Calculated properties

| Crystal | Space group | Case | Method | Remark | Energy of substitution [eV] |
|---|---|---|---|---|---|
| LaGa<sub>2</sub>Al<sub>2</sub> | I4/mmm | Sr-on-La substitution, 1 in 9 | HSE06 | doubtful: it includes the strain energy of another functional's geometry | 0.88 |